Computed values

Fr3Lu(PO4)2 [P-3m1], F on O's site, site 2d at 1/3 2/3 0.87 by hybrid DFT (HSE06) → charge-state transition level (+1/−1) referenced to the VBM 4.21 eV, charge-state transition level (+1/−1) under the CBM 1.87 eV
Ag$_2$CdSiTe$_4$ [No. 121], cobalt incorporated on the cadmium sublattice by r²SCAN+rVV10 with HSE06 band edges → charge-state transition level (+1/0) referenced to the VBM 0.01 eV, charge-state transition level (+1/0) under the CBM 1.11 eV, charge-state transition level (0/−1) referenced to the VBM 0.88 eV, charge-state transition level (0/−1) under the CBM 0.23 eV